Calculated properties

We ran RPBE on intergranular diffusion of B along the Σ9 (221)[1-10] symmetric tilt boundary in fcc Rh (remark: the same calculation in r2SCAN missed its lab check) and found that its E_m of interstitial B along [1-10] is 0.34 eV and its E_m of interstitial B along [11-4] is 2.18 eV.